HfN2Ti3Zr4 (Fmmm); HSE06 hybrid DFT; calculated energy band gap 0.00 eV
chalcopyrite As2MgSi, at 2 GPa; r²SCAN+D3(BJ)-ATM; V/N 22.5 Å^3/atom
PtZr2S3Te3 (Cm); HSE06+D3(BJ); calculated minimum vertical band gap 0.481 eV
CsKO4Os (I-4); DFT (PBEsol); bulk modulus B0 16 GPa
MgSnBr6 (R-3), -3% biaxial strain in the (0001) plane; SevenNet-0 (machine-learned potential); V/N 29.6 Å^3/atom
ordered Hf0.5Ti0.5Fe2 (F-43m); PBEsol+DMFT; calculated energy band gap 0.00 eV
HfPt7 (Fm-3m); GFN1-xTB (tight binding) (remark: without LO-TO splitting); top zone-centre optical mode 147 1/cm
Al2As3In (Pmn2_1); r2SCAN meta-GGA; unit-cell edge length a 4.108 angstrom; cell parameter along the b axis 12.37 angstrom; lattice parameter c 5.802 angstrom; ρ_calc 4.431 g/cm^3; average nearest-neighbor distance 2.479 angstrom
NiRhAl2 (I-4m2); HSE06 hybrid DFT; V/N 12.8 Å^3/atom
Cd2MgSe4Zn (R3m), on the lattice of MgCd2ZnS4; DFT (PBEsol) (remark: without LO-TO splitting); top zone-centre optical mode 365 1/cm
TiTaSi2 (P2/m), on the lattice of TiTaAl2; AM05; DOS within ~0.2 eV of EF 0.828 states/eV per atom; average band velocity magnitude at EF 4.009 10⁵ m/s
Cd6Co2Ni3Rh (Immm); DFT (PBEsol); magnetic moment per atom 0.02 Bohr magnetons per atom